First-principles data

crystal, symmetry, functional, ΔHf [eV per atom]
ordered Sn0.25Si0.125Ge0.625, Ima2, PBE, 0.08